Calculated properties

compound, case, functional, remark, result
AlAs(001)–MoB interface, -, DFT-r2SCAN, -, interface energy 2.07 J/m²
CdP2(100) [Pna21] on a BiOF(001) [P4/nmm] substrate, -, r²SCAN+rVV10, -, work of separation 0.51 J/m²; shortest distance across 2.45 Å; interface dipole 0.49 eV
AlN(10-10) [P63mc]/Si3N4(11-20) [P63/m], -, r²SCAN+rVV10 with HSE06 band edges, -, valence offset (film less substrate) 0.49 eV; conduction offset (film less substrate) 0.34 eV
largely disordered CdPt on amorphous HfSiO4 with 7 O/nm² between them, -, DFT-r2SCAN, a learned potential made the glass, work function of the parted electrode 4.567 eV
crystalline CrNb on amorphous Al2O3 with 2 O/nm² between them, -, DFT-r2SCAN, a learned potential made the glass, work function of the parted electrode 4.485 eV; unrelaxed work of separation 3.130 J/m²
NbO on AlGaAs2(001), -, DFT-r2SCAN, -, interface energy -0.74 J/m²
amorphous La0.8Be0.2O1.4 on 4H-SiC, -, r²SCAN with hybrid band edges, a learned potential made the glass; this method failed a lab check: barrier for electrons, electron barrier 0.311 eV
4H-SiC(0001)–VIr interface, -, r²SCAN with HSE06 band edges, this method failed its lab check, electron barrier 1.42 eV; hole barrier 1.72 eV
SnO2(100) [P42/mnm]/KNiF3(110) [Pm-3m], -, r²SCAN+rVV10 with HSE06 band edges, -, valence offset (film less substrate) 0.67 eV; conduction offset (film less substrate) -2.73 eV
"film of largely disordered AlHf on amorphous HfO2, interfacial oxygen 7 nm⁻²", -, DFT-r2SCAN, a learned potential made the glass, work function of the parted electrode 3.927 eV
3C-SiC(110)–TiGe2 interface, -, r²SCAN with HSE06 band edges, this method failed its lab check, electron barrier 0.53 eV; hole barrier 1.69 eV
PdHg(101) [P4/mmm] on a ZnO(11-20) [P63mc] substrate, -, r²SCAN+rVV10, -, shortest distance across 2.33 Å; interface dipole -0.39 eV
Sr(111) on ZrO2(−111) (baddeleyite structure), -, r²SCAN+rVV10, this method failed its lab check, work of separation 1.06 J/m²; work of adhesion (at most twice the metal's surface energy) 0.86 J/m²; contact angle 0 degrees
Cu on BeTe(110), -, DFT-r2SCAN, -, interface energy 1.17 J/m²
TiAl(101) on Si3N4(0001) (α-silicon nitride structure), -, r²SCAN+rVV10, -, spacing 1.49 Å
F as an interstitial at the interface of Al(001) on Si(001), 1.69×10¹⁴ per cm², DFT-HSE06, another sort of site lies lower; a lone dopant may differ; an idealized interface; the same calculation in r2SCAN failed its lab check, shift of the electron barrier (doped less clean) -0.01 eV